formula; space group; system; method; remark; result
SiP2; Pbam; neutral silicon vacancy (V_Si) (site 1 of 2), 48-atom cell; PBE+D3(BJ); doubtful: the moment doesn't fit the electron count, so bands are partly filled on this k-mesh; "net spin magnetic moment per cell 0.669 Bohr magnetons; max. atomic spin moment ms 0.096 Bohr magnetons"
MgZn5O6; P3m1; silver atom occupying a zinc lattice site (Ag_Zn) (site 2 of 5), 1 in 15; DFT (PBEsol); doubtful; "net spin magnetic moment per cell 0.360 Bohr magnetons; max. atomic spin moment ms 0.095 Bohr magnetons"
Tl3VSe4; I-43m; iodine atom occupying a selenium lattice site (I_Se), 1 in 16; mBJ; -; "net spin magnetic moment per cell 1 Bohr magnetons; max. atomic spin moment ms 1.028 Bohr magnetons"
In5GaN6; P3m1; neutral nitrogen vacancy (V_N) (site 2 of 6), 36-atom cell; DFT (PBE); doubtful; "net spin magnetic moment per cell 0.118 Bohr magnetons; max. atomic spin moment ms 0.010 Bohr magnetons"
LuYTa2O8; C2; nitrogen atom occupying an oxygen lattice site (N_O) (site 1 of 4), 12.5% N; r2SCAN meta-GGA; -; "net spin magnetic moment per cell 1 Bohr magnetons; max. atomic spin moment ms 0.594 Bohr magnetons"
Cd2Zn3S4Se; Cm; arsenic atom occupying a sulfur lattice site (As_S) (site 4 of 4), 1 in 12; DFT (PBE); doubtful; "net spin magnetic moment per cell 0.411 Bohr magnetons; max. atomic spin moment ms 0.060 Bohr magnetons"
Ge3Si3N8; P-6; neutral Si vacancy, 28-atom cell; rSCAN; doubtful; net spin magnetic moment per cell 4 Bohr magnetons
Ga4AlAs5; R3m; iron atom occupying a gallium lattice site (Fe_Ga) (site 3 of 4), 1 in 12; DFT (PBEsol); doubtful: the moment doesn't fit the electron count, so bands are partly filled on this k-mesh; "net spin magnetic moment per cell 3.938 Bohr magnetons; max. atomic spin moment ms 2.893 Bohr magnetons"
Pt3ZnO6; Cmmm; neutral platinum vacancy (V_Pt) (4-fold site), 30-atom cell; r2SCAN meta-GGA; -; "net spin magnetic moment per cell 2.001 Bohr magnetons; max. atomic spin moment ms 0.264 Bohr magnetons"
TaFe2; Fd-3m; neutral antisite iron on the tantalum sublattice (Fe_Ta), 24-atom cell; DFT (PBEsol); doubtful; net spin magnetic moment per cell 23.61 Bohr magnetons
BaTiO3; Cmm2; neutral titanium interstitial (Ti_i), under +2.4% of biaxial strain in the (110) plane, 30-atom cell; r2SCAN meta-GGA; doubtful: the moment doesn't fit the electron count, so bands are partly filled on this k-mesh; "net spin magnetic moment per cell 2.444 Bohr magnetons; max. atomic spin moment ms 0.917 Bohr magnetons"
GaAl5P4Sb2; P1; neutral phosphorus vacancy (V_P) (site 2 of 4), 24-atom cell; DFT (PBEsol); doubtful: the moment doesn't fit the electron count, so bands are partly filled on this k-mesh; "net spin magnetic moment per cell 0.776 Bohr magnetons; max. atomic spin moment ms 0.053 Bohr magnetons"
SnSiC2; P3m1; neutral carbon vacancy (V_C) (site 4 of 6), 36-atom cell; DFT (PBEsol); doubtful; "net spin magnetic moment per cell 0.110 Bohr magnetons; max. atomic spin moment ms 0.007 Bohr magnetons"
RbNbSe3; Pm; neutral niobium vacancy (V_Nb), 30-atom cell; PBE0; doubtful; "net spin magnetic moment per cell 0.000 Bohr magnetons; max. atomic spin moment ms 0.000 Bohr magnetons"
Ga5AlAs6; P3m1; neutral arsenic vacancy (V_As) (site 3 of 6), 48-atom cell; DFT-LDA; doubtful; "net spin magnetic moment per cell 0.324 Bohr magnetons; max. atomic spin moment ms 0.032 Bohr magnetons"
SiO2; P6322; gallium atom occupying a silicon lattice site (Ga_Si), 1 in 12; DFT-LDA; -; "net spin magnetic moment per cell 1 Bohr magnetons; max. atomic spin moment ms 0.098 Bohr magnetons"
In2GaAlO6; P-6m2; lead atom occupying an indium lattice site (Pb_In), 1 in 6; r2SCAN meta-GGA; -; "net spin magnetic moment per cell 0.938 Bohr magnetons; max. atomic spin moment ms 0.157 Bohr magnetons"
GaAlN2; P3m1; neutral aluminum vacancy (V_Al), 36-atom cell; DFT (PBE); -; "net spin magnetic moment per cell 2.999 Bohr magnetons; max. atomic spin moment ms 0.453 Bohr magnetons"
beta-NaFeO2-type MgSiN2; -; neutral magnesium vacancy (V_Mg), 32-atom cell; r2SCAN meta-GGA; -; "net spin magnetic moment per cell 2 Bohr magnetons; max. atomic spin moment ms 0.380 Bohr magnetons"
HfZrSi2O8; I-4m2; neutral silicon vacancy (V_Si) (site 2 of 2), 36-atom cell; DFT (PBE); -; "net spin magnetic moment per cell 4 Bohr magnetons; max. atomic spin moment ms 0.693 Bohr magnetons"
MgZnSn2O6; R3; neutral antisite zinc on the tin sublattice (Zn_Sn) (site 2 of 2), 40-atom cell; DFT (PBE); -; "net spin magnetic moment per cell 2 Bohr magnetons; max. atomic spin moment ms 0.218 Bohr magnetons"
W3MoSe8; Pmm2; neutral tungsten vacancy (V_W) (site 3 of 3), 24-atom cell; vdW-DF-C09; doubtful; "net spin magnetic moment per cell 0.137 Bohr magnetons; max. atomic spin moment ms 0.024 Bohr magnetons"
K2PdBr4; P4/mmm; copper atom occupying a palladium lattice site (Cu_Pd), 25% Cu; PBE+U; -; "net spin magnetic moment per cell 0.999 Bohr magnetons; max. atomic spin moment ms 0.441 Bohr magnetons"
In2Ga2S3Se; P3m1; neutral gallium vacancy (V_Ga) (site 1 of 2), under +1.5% of biaxial strain in the (0001) plane, 32-atom cell; PBE+D4; doubtful; "net spin magnetic moment per cell 0.244 Bohr magnetons; max. atomic spin moment ms 0.030 Bohr magnetons"
CdH2O2; -; nitrogen atom occupying an oxygen lattice site (N_O) in a sheet, 1 in 14; r2SCAN meta-GGA; doubtful; net spin magnetic moment per cell 1 Bohr magnetons
Sc2AlN3; P2/m; C substituting for N (site 2 of 4), 16.7% C; DFT (PBE); doubtful; "net spin magnetic moment per cell 0.082 Bohr magnetons; max. atomic spin moment ms 0.024 Bohr magnetons"
Cd5ZnO6; P-3m1; neutral oxygen vacancy (V_O) (site 3 of 3), 36-atom cell; r2SCAN meta-GGA; doubtful; "net spin magnetic moment per cell 0.125 Bohr magnetons; max. atomic spin moment ms 0.012 Bohr magnetons"
Al2TaNbO8; Cm; Cd substituting for Al (site 1 of 2), 1 in 6; r2SCAN+D3(BJ)-ATM; -; "net spin magnetic moment per cell 1 Bohr magnetons; max. atomic spin moment ms 0.334 Bohr magnetons"
InGa4N5; R3m; neutral gallium vacancy (V_Ga) (site 4 of 4), 30-atom cell; DFT (PBE); -; "net spin magnetic moment per cell 2.998 Bohr magnetons; max. atomic spin moment ms 0.475 Bohr magnetons"
MgCd2ZnSe4; R3m; arsenic atom occupying a selenium lattice site (As_Se) (next to 3 Cd and 1 Mg), 25% As; DFT-LDA; doubtful; "net spin magnetic moment per cell 0.168 Bohr magnetons; max. atomic spin moment ms 0.080 Bohr magnetons"
MoSeTe; P-6m2; Nb substituting for Mo (next to 6 Se), 1 in 8; rev-vdW-DF2; doubtful; "net spin magnetic moment per cell 0.231 Bohr magnetons; max. atomic spin moment ms 0.043 Bohr magnetons"
anatase-type ZrO2; I41/amd; neutral zirconium vacancy (V_Zr), 30-atom cell; LAK; -; "net spin magnetic moment per cell 4 Bohr magnetons; max. atomic spin moment ms 0.631 Bohr magnetons"